According to ωB97X-D3(BJ), gaseous Ru(NH2)3 (name: triamidoruthenium) has a distance between the central Ru atom and a coordinating N atom of 1.867 angstrom and an angle subtended at Ru by two N atoms of 120 °.

At the ωB97X-D3(BJ) level, the gas-phase ligand exchange Ru(Me-amd)2(CO)2 + BH3 → RuH(Me-amd)(CO)2 + BH2N(C(CH3)(NCH3))(CH3) (Me-amd: N,N'-dimethylacetamidinate) shows a length of the reacting Ru–N bond in the first reactant of 2.09 angstrom, a Mayer's bond order for the reacting ruthenium-nitrogen bond in the first-listed reactant of 1.02, a first reactant's Hirshfeld charge on ruthenium of 0.42 e, a reacting B-H bond distance in reactant 2 of 1.20 angstrom, a second-reactant Mayer bond order for the B–H bond that undergoes reaction of 0.98 and a q(B) (Hirshfeld, second reactant) of 0.18 e.